Computed values

Task: estimate the DFT-PBE result for La2Pd9Al8 (R-3m).
Answer: net magnetic moment μ 0.00 μB per atom

Task: estimate the r2SCAN+rVV10 result for Sr2ZnO2Br2 (No. 139).
Answer: net magnetic moment μ 0.00 μB per atom